In2Te (P-3m1) by r²SCAN+rVV10 -> α$_{sol}$ (flat surface) 61 %, localised surface plasmon Q factor (−ε$_1$/ε$_2$) for 633 nm light 0.00, R at 633 nm 30 %, daylight transmittance at a film thickness of 10 nm 37 %, difference in reflectivity between polarization directions at a wavelength of 633 nm 22 points
Lu$_2$SbCl$_2$ (P$\bar{3}$m1, trigonal) by r²SCAN+rVV10 -> α$_{sol}$ (flat surface) 64 %, localised surface plasmon Q factor (−ε$_1$/ε$_2$) for 633 nm light 0.00, R at 633 nm 23 %
Ca$_2$Al$_3$Si (calcium aluminum silicide) (R$\bar{3}$m, rhombohedral) by r2SCAN -> α$_{sol}$ (flat surface) 38 %, localised surface plasmon Q factor (−ε$_1$/ε$_2$) for 555 nm light 0.19, R at 555 nm 57 %, daylight transmittance at a film thickness of 10 nm 21 %, difference in reflectivity between polarization directions at a wavelength of 555 nm 6 points, ratio of the two largest principal plasma energies (smaller/larger) 1
Sr$_4$In$_2$N (strontium indium nitride) (I4$_1$/amd, tetragonal) by r²SCAN+rVV10 -> α$_{sol}$ (flat surface) 54 %, localised surface plasmon Q factor (−ε$_1$/ε$_2$) for 633 nm light 0.00, R at 633 nm 49 %, daylight transmittance at a film thickness of 10 nm 31 %, difference in reflectivity between polarization directions at a wavelength of 633 nm 3 points, ratio of the two largest principal plasma energies (smaller/larger) 1
HfTaB$_4$ (hafnium tantalum boride) (P6/mmm, hexagonal) by r2SCAN -> α$_{sol}$ (flat surface) 34 %, localised surface plasmon Q factor (−ε$_1$/ε$_2$) for 633 nm light 0.45, R at 633 nm 61 %, difference in reflectivity between polarization directions at a wavelength of 633 nm 3 points, ratio of the two largest principal plasma energies (smaller/larger) 1
intermetallic CaPd$_2$In (Fm$\bar{3}$m, cubic) by r2SCAN -> α$_{sol}$ (flat surface) 29 %, localised surface plasmon Q factor (−ε$_1$/ε$_2$) for 633 nm light 1.15, R at 633 nm 67 %, daylight transmittance at a film thickness of 10 nm 51 %, difference in reflectivity between polarization directions at a wavelength of 633 nm 0 points
NbRhB (niobium rhodium boride) (Pnma, orthorhombic) by r2SCAN -> α$_{sol}$ (flat surface) 41 %, localised surface plasmon Q factor (−ε$_1$/ε$_2$) for 250 nm light 0.17, R at 250 nm 48 %, daylight transmittance at a film thickness of 10 nm 18 %, difference in reflectivity between polarization directions at a wavelength of 250 nm 10 points, ratio of the two largest principal plasma energies (smaller/larger) 0.90
SrRu$_2$Sb$_2$ (strontium ruthenium antimonide) (I4/mmm, tetragonal) by r2SCAN -> α$_{sol}$ (flat surface) 53 %, localised surface plasmon Q factor (−ε$_1$/ε$_2$) for 633 nm light 0.00, R at 633 nm 46 %, daylight transmittance at a film thickness of 10 nm 30 %, difference in reflectivity between polarization directions at a wavelength of 633 nm 9 points, imaginary part of the interband dielectric function averaged over 800–2500 nm 16.0
TiReRuGa (F-43m) by r2SCAN -> α$_{sol}$ (flat surface) 43 %, localised surface plasmon Q factor (−ε$_1$/ε$_2$) for 633 nm light 0.00, R at 633 nm 42 %, daylight transmittance at a film thickness of 10 nm 23 %, difference in reflectivity between polarization directions at a wavelength of 633 nm 0 points, imaginary part of the interband dielectric function averaged over 800–2500 nm 34.4
intermetallic PtZnSn (Pnma, orthorhombic) by r²SCAN+rVV10 -> α$_{sol}$ (flat surface) 31 %, ratio of the two largest principal plasma energies (smaller/larger) 0.98
Y$_2$C$_2$I (C2/m, monoclinic) by r²SCAN+rVV10 -> α$_{sol}$ (flat surface) 59 %, localised surface plasmon Q factor (−ε$_1$/ε$_2$) for 633 nm light 0.00, R at 633 nm 36 %, daylight transmittance at a film thickness of 10 nm 58 %, difference in reflectivity between polarization directions at a wavelength of 633 nm 17 points, imaginary part of the interband dielectric function averaged over 800–2500 nm 11.0
CaPtN (calcium platinum nitride) (P4$_2$/mmc, tetragonal) by r²SCAN+rVV10 -> α$_{sol}$ (flat surface) 45 %, localised surface plasmon Q factor (−ε$_1$/ε$_2$) for 633 nm light 0.14, R at 633 nm 53 %, difference in reflectivity between polarization directions at a wavelength of 633 nm 37 points
NiS (nickel(II) sulfide) (R3m, rhombohedral) by r2SCAN -> α$_{sol}$ (flat surface) 45 %, daylight transmittance at a film thickness of 200 nm 0.0 %, R at 633 nm 60 %, localised surface plasmon Q factor (−ε$_1$/ε$_2$) for 633 nm light 0.11, difference in reflectivity between polarization directions at a wavelength of 633 nm 8 points
In$_3$NbMo$_2$S$_6$ (indium niobium molybdenum sulfide) (P$\bar{6}$2m, hexagonal) by r2SCAN -> α$_{sol}$ (flat surface) 51 %, localised surface plasmon Q factor (−ε$_1$/ε$_2$) for 633 nm light 0.00, R at 633 nm 31 %, daylight transmittance at a film thickness of 10 nm 39 %
ThSbTe (P4/nmm, tetragonal) by r2SCAN -> α$_{sol}$ (flat surface) 55 %, localised surface plasmon Q factor (−ε$_1$/ε$_2$) for 633 nm light 0.00, R at 633 nm 31 %
Mg$_4$HfAl$_3$B$_4$ (magnesium hafnium aluminum boride) (P$\bar{6}$m2, hexagonal) by r2SCAN -> α$_{sol}$ (flat surface) 17 %, localised surface plasmon Q factor (−ε$_1$/ε$_2$) for 532 nm light 1.81, R at 532 nm 83 %, daylight transmittance at a film thickness of 10 nm 20 %
Ti$_2$SbP (P6$_3$/mmc, hexagonal) by r2SCAN -> α$_{sol}$ (flat surface) 48 %, daylight transmittance at a film thickness of 200 nm 0.0 %, ratio of the two largest principal plasma energies (smaller/larger) 1, R at 555 nm 42 %, localised surface plasmon Q factor (−ε$_1$/ε$_2$) for 555 nm light 0.00, difference in reflectivity between polarization directions at a wavelength of 555 nm 3 points
InTe$_2$ (indium telluride) (P$\bar{3}$m1, trigonal) by r2SCAN -> α$_{sol}$ (flat surface) 40 %, localised surface plasmon Q factor (−ε$_1$/ε$_2$) for 250 nm light 0.30, R at 250 nm 43 %, daylight transmittance at a film thickness of 10 nm 16 %, difference in reflectivity between polarization directions at a wavelength of 250 nm 8 points
Heusler YPd$_2$Bi by r2SCAN -> α$_{sol}$ (flat surface) 45 %, localised surface plasmon Q factor (−ε$_1$/ε$_2$) for 300 nm light 0.00, R at 300 nm 42 %, daylight transmittance at a film thickness of 10 nm 37 %, difference in reflectivity between polarization directions at a wavelength of 300 nm 0 points, ratio of the two largest principal plasma energies (smaller/larger) 1
Na2PdSn2 (I41/amd) by r2SCAN -> α$_{sol}$ (flat surface) 38 %, localised surface plasmon Q factor (−ε$_1$/ε$_2$) for 633 nm light 0.33, R at 633 nm 47 %, daylight transmittance at a film thickness of 10 nm 41 %, difference in reflectivity between polarization directions at a wavelength of 633 nm 19 points, ratio of the two largest principal plasma energies (smaller/larger) 1
MgPt4Ga4 (R-3m) by r2SCAN -> α$_{sol}$ (flat surface) 32 %, localised surface plasmon Q factor (−ε$_1$/ε$_2$) for 633 nm light 0.87, R at 633 nm 66 %, daylight transmittance at a film thickness of 10 nm 40 %
BaBi$_2$Sb (barium bismuth antimonide) (P4/mmm, tetragonal) by r²SCAN+rVV10 -> α$_{sol}$ (flat surface) 24 %, localised surface plasmon Q factor (−ε$_1$/ε$_2$) for 532 nm light 1.16, R at 532 nm 71 %, daylight transmittance at a film thickness of 10 nm 30 %, difference in reflectivity between polarization directions at a wavelength of 532 nm 3 points
ZrRuSi (P-62m) by r2SCAN -> α$_{sol}$ (flat surface) 45 %, localised surface plasmon Q factor (−ε$_1$/ε$_2$) for 532 nm light 0.00, R at 532 nm 53 %, daylight transmittance at a film thickness of 10 nm 17 %, difference in reflectivity between polarization directions at a wavelength of 532 nm 4 points
Ta$_2$WB$_6$ (tantalum tungsten boride) (P6/mmm, hexagonal) by r2SCAN -> α$_{sol}$ (flat surface) 21 %, localised surface plasmon Q factor (−ε$_1$/ε$_2$) for 633 nm light 0.80, R at 633 nm 73 %, daylight transmittance at a film thickness of 10 nm 16 %
intermetallic BaSrMg$_2$Rh (Pmmn, orthorhombic) by r2SCAN -> α$_{sol}$ (flat surface) 40 %, localised surface plasmon Q factor (−ε$_1$/ε$_2$) for 633 nm light 0.52, R at 633 nm 56 %, daylight transmittance at a film thickness of 10 nm 44 %, difference in reflectivity between polarization directions at a wavelength of 633 nm 13 points, imaginary part of the interband dielectric function averaged over 800–2500 nm 31.8
YRe2AlC (Cmcm) by r2SCAN -> α$_{sol}$ (flat surface) 44 %, localised surface plasmon Q factor (−ε$_1$/ε$_2$) for 532 nm light 0.00, R at 532 nm 47 %, daylight transmittance at a film thickness of 10 nm 29 %, difference in reflectivity between polarization directions at a wavelength of 532 nm 6 points, ratio of the two largest principal plasma energies (smaller/larger) 0.75
intermetallic Li$_2$ZnGa$_3$ (R$\bar{3}$m, rhombohedral) by r2SCAN -> α$_{sol}$ (flat surface) 23 %, localised surface plasmon Q factor (−ε$_1$/ε$_2$) for 300 nm light 0.97, R at 300 nm 63 %, daylight transmittance at a film thickness of 10 nm 16 %, difference in reflectivity between polarization directions at a wavelength of 300 nm 7 points
Sn$_2$NbS$_2$ (tin niobium sulfide) (R3m, rhombohedral), wavelength: 633, thickness: 10 by r2SCAN -> α$_{sol}$ (flat surface) 33 %, daylight transmittance at a film thickness of 10 nm 28 %, width of the energy window where the principal components of Re ε differ in sign 0.05 eV, difference in reflectivity between polarization directions at a wavelength of 633 nm 29 points
CaMgTl (P-62m) by r2SCAN -> α$_{sol}$ (flat surface) 36 %, localised surface plasmon Q factor (−ε$_1$/ε$_2$) for 300 nm light 0.97, R at 300 nm 56 %, daylight transmittance at a film thickness of 10 nm 26 %, difference in reflectivity between polarization directions at a wavelength of 300 nm 1 points
intermetallic Y$_3$Sn$_5$Bi$_2$ (Cmmm, orthorhombic) by r²SCAN+rVV10 -> α$_{sol}$ (flat surface) 31 %, localised surface plasmon Q factor (−ε$_1$/ε$_2$) for 633 nm light 0.38, R at 633 nm 65 %, daylight transmittance at a film thickness of 10 nm 18 %, difference in reflectivity between polarization directions at a wavelength of 633 nm 8 points, ratio of the two largest principal plasma energies (smaller/larger) 0.82
YSbTe$_4$ (P4/nmm, tetragonal) by r²SCAN+rVV10 -> α$_{sol}$ (flat surface) 33 %, localised surface plasmon Q factor (−ε$_1$/ε$_2$) for 633 nm light 1.19, R at 633 nm 68 %
intermetallic LiBaIn$_3$ (I$\bar{4}$m2, tetragonal) by r2SCAN -> α$_{sol}$ (flat surface) 46 %, localised surface plasmon Q factor (−ε$_1$/ε$_2$) for 250 nm light 0.89, R at 250 nm 55 %, daylight transmittance at a film thickness of 10 nm 26 %, difference in reflectivity between polarization directions at a wavelength of 250 nm 8 points, ratio of the two largest principal plasma energies (smaller/larger) 0.90